DFT results

monoclinic Y2Sc2InN5 (C2/m) was studied in PBE, where its bulk modulus B_0 equals 168 GPa.
Within PBEsol, the (001) face of monoclinic CoCu5 (P2/m) (18.5 Å film) is found to have an average nearest-neighbor distance ⟨d_NN⟩ of 2.473 Å, a slab thickness between the outermost nuclei of 16.43 Å and a separation of the closest pair of atoms of 2.473 Å.
Neutral V_{O} (site 3 of 3) in orthorhombic NbTi3O8 (Cmmm) (24-atom cell) was studied in BLYP, where its DOS near E_F (about ±0.4 eV) equals 0.466 states/eV per atom.
Within PBEsol+U, ZnFe2HfO6 (R3) is found to have a largest local spin magnetic moment μ_spin of 4.119 Bohr magnetons.
Within PBE, Sb substituting for Si (site 1 of 2) in LaSi2TaO8 (I-4m2) (25% Sb) (remark: doubtful) is found to have a total spin moment m_s of the cell of 0.103 Bohr magnetons and a largest local spin magnetic moment μ_spin of 0.021 Bohr magnetons.
Neutral O_{i} in tetragonal tungsten(VI) oxide (P4/nmm) (32-atom cell) was studied in RPBE, where its total spin moment m_s of the cell equals 2.001 Bohr magnetons and its largest local spin magnetic moment μ_spin equals 1.465 Bohr magnetons.
The (100) surface of HfWO4 (Cmmm) (10.2 Å film) was studied in SevenNet-l3i5 (machine-learned potential), where its surface energy γ equals 1.1 J m-2.
Within PBEsol, Ga_{Ge} in tetragonal Pd2GeSi (P4mm) (1 in 8) is found to have a DOS near E_F (about ±0.4 eV) of 0.214 states/eV per atom.